rev-vdW-DF2 run on Li atom adsorbed on the surface of a freestanding 1T-HfS2 monolayer (remark: depends on the cell's size; not checked against measurements) finished: binding energy of the free neutral atom to the sheet (positive if bound) = 2.87 eV